KAgO2 [Cmcm] / r²SCAN+rVV10, under hydrostatic pressure / bulk modulus from hydrostatic compression 22 GPa
rubidium lanthanum fluoride (RbLaF4) [I41/amd, #141] / r²SCAN, under hydrostatic pressure / bulk modulus from hydrostatic compression 61 GPa
europium(II) metaborate (EuB2O4) [Aea2, #41] / r²SCAN, under hydrostatic pressure / bulk modulus from hydrostatic compression 62 GPa
cubic perovskite KPaO3 / r²SCAN, under hydrostatic pressure / bulk modulus from hydrostatic compression 144 GPa
KNaAu2Se2 [P21/m] / r²SCAN+rVV10, under hydrostatic pressure / bulk modulus from hydrostatic compression 19 GPa
magnesium azide (Mg(N3)2) [Ama2, #40] / r²SCAN, under hydrostatic pressure / bulk modulus from hydrostatic compression 1 GPa
antifluorite Na2Se [Fm-3m] / r²SCAN+rVV10, under hydrostatic pressure / bulk modulus from hydrostatic compression 27 GPa
cesium bisulfate (CsHSO4) [P21, #4] / r²SCAN+rVV10, under hydrostatic pressure / bulk modulus from hydrostatic compression 21 GPa
Cr3Si11O16Se9 [P-3m1, #164] / r²SCAN+rVV10, under hydrostatic pressure / bulk modulus from hydrostatic compression 29 GPa
Tl2C15F2 [P1, #1] / r²SCAN+rVV10, under hydrostatic pressure / bulk modulus from hydrostatic compression 27 GPa
strontium magnesium silicide (SrMgSi) [Pnma, #62] / r²SCAN, under hydrostatic pressure / bulk modulus from hydrostatic compression 44 GPa